Calculated properties

According to r2SCAN+rVV10, Sc substituting for La in 2H-LaBr2 (P63/mmc) (1 in 8) (remark: doubtful) has a density of states within about 0.4 eV of the Fermi level of 0.842 states/eV per atom.